First-principles data

AlSbO4 (Cmmm)
functional: r2SCAN
remark: without LO-TO splitting
highest-frequency Γ mode without LO–TO splitting: 814 1/cm

SrTiV2O8 (C2/m), holes
functional: HSE06+SOC
S at carrier concentration 1e+18 cm⁻³ and T = 600 K: 719 μV/K
S at carrier concentration 1e+19 cm⁻³ and T = 600 K: 520 μV/K
S at carrier concentration 1e+20 cm⁻³ and T = 600 K: 324 μV/K
S at carrier concentration 1e+21 cm⁻³ and T = 600 K: 143 μV/K